(110)-oriented La1 O1 S1 surface [Cmce], 13.4 Å slab by r2SCAN meta-GGA => surface energy per unit area 0.97 J/m^2
(110)-oriented Ge1 Ru1 surface [Pm-3m], 17.2 Å slab by GGA-PBE => surface energy per unit area 1.27 J/m^2
(11-20)-oriented ordered Cd0.5Hg0.5Te surface [P3m1], 6.9 Å slab by LAK (remark: doubtful: it includes the strain energy of another functional's geometry) => surface energy per unit area 0.20 J/m^2
Fe2AlB2 [Cmmm], (100) surface, 5.8 Å film by GGA-PBEsol => surface energy per unit area 3.28 J/m^2
Ni3Al4 [C2/m], (001) surface, 13.6 Å film by SevenNet-l3i5 (machine-learned potential) => surface energy per unit area 1.54 J/m^2
(10-10)-oriented hexagonal H4NF surface, 7.5 Å slab by GGA-PBEsol (remark: doubtful: it includes the strain energy of another functional's geometry) => surface energy per unit area 0.21 J/m^2
(100)-oriented Ca1 Cd1 F4 surface [C2/m], 18.7 Å slab by SevenNet-l3i5 (machine-learned potential) => surface energy per unit area 0.37 J/m^2
(11-20)-oriented As3 Ga1 In2 surface [P3m1], 6.3 Å slab by GGA-PBEsol => surface energy per unit area 0.60 J/m^2